DFT results

We ran r²SCAN+rVV10//rev-vdW-DF2 on the reaction CH3CHCHC(CH3)O* → CH3CCHC(CH3)O* + H* on Al/Rh-terminated RhAl(110) (remark: the same calculation in rev-vdW-DF2 missed its lab check) and found that its activation barrier from the adsorbed reactant is 0.78 eV and its energy of the transition state relative to the gas-phase reactant is -1.16 eV. We ran CCSD(T)//ωB97X-D3(BJ) on the gas-phase reaction e + ZrHCl → ZrCl + H⁺ + 2e (remark: not checked against measurements; a ground state's spin is unsure) and found that its thermochemical threshold energy at 0 K is 16.77 eV. When a surface O atom (bonded to 2 Al, and to Al of the adsorbate; accepting an H bond from O; level with the adsorbate-free surface's top heavy atom) beside the adsorbed product of the step O-AlMe2* + H2O → O-AlMe(OH)* + CH4 (earlier: AlMe3 monomer binds at O-H and loses Me as CH4) on (0001)-oriented α-Al2O3 with its surface hydroxylated to 15.3 bridging OH per nm² (coverage 0.73 per nm²) is calculated with r²SCAN ΔSCF on r²SCAN+rVV10 geometries (remark: its lab check passed, but had no case like this; the product may have lower forms), the core-level O 1s binding energy (from the vacuum level of the adsorbate-free surface, calibrated to one measured line) is 533.88 eV, the core-level O 1s binding-energy shift (relative to the substrate's own line) is -0.36 eV, the initial-state part of the O 1s shift (relative to the substrate's own line) is -0.75 eV and the final-state (screening) part of the O 1s shift (relative to the substrate's own line) is 0.39 eV. When gaseous AsH(CF3) (name: hydrido(trifluoromethyl)arsenic) is calculated with ωB97X-D3(BJ), the zero-point energy is 0.574 eV, the lowest harmonic wavenumber is 167 cm-1 and the highest harmonic wavenumber is 2260 cm-1. We ran B2GP-PLYP-D3(BJ)//ωB97X-D3(BJ) on the gas-phase dissociative ionization e⁻ + InMe2(GeH3) → InMe2⁺ + GeH3 + 2 e⁻ (remark: not checked against measurements) and found that its thermochemical threshold energy at 0 K is 8.46 eV. We ran B2GP-PLYP-D3(BJ)//ωB97X-D3(BJ) on gaseous ZrF2Cl2 (name: dichlorodifluorozirconium) and found that its vertical ionization energy is 12.13 eV. We ran ωB97M-V//ωB97X-D3(BJ) on the SiH(AsH3) + H⁺ dissociation channel of the isolated, rearranged SiH2(AsH3)⁺ ion (remark: not checked against measurements) and found that its dissociation energy at 0 K is 9.61 eV. When AlH3(N(CH3)3) adsorbed on Al-terminated θ-CuAl2(001) precovered with 2.2 acac per nm² (1.83 nm² cell, acac: acetylacetonate) is calculated with rev-vdW-DF2 (remark: this method missed its lab check on clean surfaces; the surface itself rearranges; the layer rearranges into a higher form than its reference, and a lower one may exist; the layer has a lower arrangement that the search missed), the adsorption energy (negative if bound) is -1.36 eV. When a N3≡Ga• dangling bond near the Si3N4/Al0.25Ga0.75N polar-face interfaces (0.6 Å into the Al0.25Ga0.75N from interface 1, the metal face, (0001), of Al0.25Ga0.75N against Si3N4, total charge 0, reaction: Ga• + H2 → Ga-H + H) is calculated with HISS (remark: one path at one site in one model; the released atom ends up bonded, not free; an end point may not be fully relaxed; more than one step, with one saddle converged; not checked against measurements), the energy of the transition state relative to the neutral dangling bond alone and H2 in the gas is 1.17 eV. We ran PBEsol on r²SCAN+rVV10 geometries on a short-circuited metal-ferroelectric-metal capacitor of P4mm PbTiO3(001) with RuO2-terminated SrRuO3(001) as the metal (17 cation planes thick, ending in PbO, cubic perovskite SrRuO3 strained to fit the film, abrupt single-domain model, with Ba in place of all the outermost cations at its top interface, polarized away from the top interface) (remark: not checked against measurements; sensitive to spin; a band edge is near the Fermi level in r2SCAN+rVV10, so carriers may spill into the film; a band edge is near the Fermi level in r2SCAN+rVV10, so carriers may spill into the film in the reference capacitor) and found that its shift of the top interface's electron barrier from the stoichiometric interface's is 0.21 eV. We ran r²SCAN on a Zn atom (neighbours O at 1.85, 1.90 and 1.93 Å; nearest metal Ga at 3.18 Å; 2.32 Å from the defect) at an O vacancy (charge +2; the missing O was bonded to 1 In and 2 Zn; nearest metals In at 2.1 Å, Zn at 2.3 Å, Zn at 3.0 Å, Ga at 3.3 Å and Zn at 3.4 Å) in amorphous InGaZnO_x (In/Ga/Zn molar ratio 1/3/6) (remark: not checked against measurements; a learned potential made the glass; without the cell's charged background, about 0.2 eV higher per unit of positive charge; with the core hole its sign may differ) and found that its initial-state Zn 1s binding-energy shift (relative to its element's mean in the defect-free film) is 0.71 eV and its initial-state Zn 1s binding-energy shift (relative to the same atom without the defect) is 1.14 eV. When C49-TiSi2 ((101) top surface, current along [10-1], single crystal with fully diffuse surfaces) is calculated with r²SCAN + a Boltzmann size-effect model (remark: not checked against measurements; its bulk resistivity comes from a calculation that missed its lab check), the square-wire resistivity at 295 K (5 nm wide) is 46.8 μΩ cm, the square-wire resistivity at 295 K (10 nm wide) is 29.9 μΩ cm and the square-wire resistivity at 295 K (20 nm wide) is 21.3 μΩ cm. When substitutional Cl on the Bi site in freestanding BiOCl monolayer is calculated with HSE06 (remark: one charge is never the lowest in HSE06 (negative U); such values missed their lab check), the transition level above valence band (0/-1) is 2.06 eV, the transition level below conduction band (0/-1) is 1.71 eV and the transition level relative to the vacuum level (0/-1) is -6.12 eV. We ran ωB97X-D3(BJ) on the product complex of the vapor-phase ligand redistribution PtF6 + Al(CH3)3 → Pt(CH3)F5 + Al(CH3)2F (triplet) and found that its entropy at 298 K and 1 bar relative to the separated reactants is -129.6 J/(mol K), its F-Al distance (shorter additional bond between the two reactants) is 1.84 Å, its F-Al Mayer bond order (shorter additional bond between the two reactants) is 0.60, its F-Al distance (longer additional bond between the two reactants) is 1.86 Å, its F-Al Mayer bond order (longer additional bond between the two reactants) is 0.57 and its total Hirshfeld charge on the first reactant's atoms is -0.53 e. When the perfect a-type screw dislocation in the basal plane of hexagonal GaN (No. 186) (Burgers vector 1/3⟨11-20⟩, line along ⟨11-20⟩, core structure: shuffle set, in the middle of a six-membered ring, dipole array with cores 16 Å apart) is calculated with HSE06 on r²SCAN geometries (remark: this method missed its lab check; may be wrong, to judge by measurements), the highest filled level above the bulk valence band (with a bulk gap of 3.21 eV) is 0.16 eV and the lowest empty level above the bulk valence band (with a bulk gap of 3.21 eV) is 2.98 eV. We ran r²SCAN on r²SCAN+rVV10 geometries on a T-phase (P42/nmc) HfO2 (112) film with 4 layers of metal ions and vacuum on both sides (indexed on a 3.6 × 3.6 × 5.2 Å cell, bare) (remark: not checked against measurements) and found that its energy of the crystal that it was cut from relative to the bulk monoclinic (P21/c) phase is 147.5 meV per cation. We ran r²SCAN + defect scattering theory on the point defect Vac_Cu in trigonal Al3Cu2 (No. 164) (remark: not checked against measurements) and found that its residual resistivity in the dilute limit (averaged over directions) is 3.98 μΩ cm per at.%, its residual resistivity in the dilute limit (along a) is 3.89 μΩ cm per at.% and its residual resistivity in the dilute limit (along c) is 4.16 μΩ cm per at.%. We ran HSE06-D3//r²SCAN+rVV10 on BCl3 on the clean wurtzite ZnO(10-10) surface (coverage 0.75 per nm², reacted: split into BCl2 (on O and Zn) and Cl (on Zn), 1 B-Cl bond opened) (remark: not checked against measurements; other products may be lower) and found that its reactive adsorption energy from the gas (negative if exothermic) is -3.05 eV. We ran r²SCAN on the Vac_N-C_N associate in β-Si3N4 (No. 176) (charge 0, Cs symmetry, local vibrational mode: the only one, mainly a stretch of Si-C) and found that its share of the mode's kinetic energy (on the defect's C) is 0.73, its share of the mode's kinetic energy (on a Si 1.68 Å from the defect's C) is 0.18 and its angle of the motion from the c axis (for the defect's C) is 90 degrees. We ran PBEsol (partly with r²SCAN force constants) + T-matrix and Boltzmann transport on the point defect Nb_C in 3C-SiC (No. 216) (charge +3, Nb relaxed off the site, like an interstitial beside a vacancy, no free-carrier scattering, 1e20 defects/cm³) (remark: the same calculation in r2SCAN missed its lab check on dopants that give free carriers; may not be converged in the phonon mesh) and found that its lattice thermal conductivity at 300 K (with only the defect's mass change) is 197 W/(m K). We ran LAK on r²SCAN geometries on a Zn atom (bonded to 4 O; 3.97 Å from the defect) at interstitial H (charge -1; as H on metal; nearest metals In at 1.9 Å, In at 2.0 Å, In at 2.7 Å, Zn at 2.9 Å and In at 3.2 Å) in amorphous In-Ga-Zn oxide (In:Ga:Zn = 3:1:1) (remark: such values missed their lab check; a learned potential made the glass; usually not the lowest form at this charge; includes a lasting rearrangement of the glass) and found that its quadrupole coupling C_Q of ⁶⁷Zn is 18.5 MHz. When an O atom (bonded to 3 Ga; to 4 Ga without the defect; 2.47 Å from the defect) at interstitial H (charge -1; as H on metal; nearest metals Ga at 1.7 Å, Ga at 1.8 Å, Ga at 2.6 Å, Ga at 3.2 Å and Ga at 3.4 Å) in glassy Ga2O3 is calculated with r²SCAN (remark: not checked against measurements; a learned potential made the glass; usually not the lowest form at this charge; without the cell's charged background, about 0.2 eV higher per unit of positive charge; with the core hole its sign may differ), the initial-state O 1s binding-energy shift (relative to its element's mean in the defect-free film) is -0.79 eV and the initial-state O 1s binding-energy shift (relative to the same atom without the defect) is -0.39 eV. We ran optB88-vdW//rev-vdW-DF2 on the reaction Ti(NH)Br* + H* → Ti(NH)* + HBr* on the N/Ti-terminated TiN(100) surface (remark: the same calculation in rev-vdW-DF2 missed its lab check; freeing the products takes more than this barrier; only an estimate, as no saddle converged; a reactant or product has no intact minimum) and found that its activation barrier from the separately adsorbed reactants is 2.79 eV. When SiBr2I2(ads) on TiSi(210) (Si-term., b < c < a) is calculated with detailed balance with unit sticking on r²SCAN+rVV10//rev-vdW-DF2 (remark: the same calculation in rev-vdW-DF2 missed its lab check on binding energies; an adsorbate has partly split; some starts fell apart, so it may be short-lived), the log10 of the desorption rate constant in s⁻¹ (200 °C) is -4.0, the log10 of the desorption rate constant in s⁻¹ (300 °C) is -0.4 and the log10 of the desorption rate constant in s⁻¹ (400 °C) is 2.1.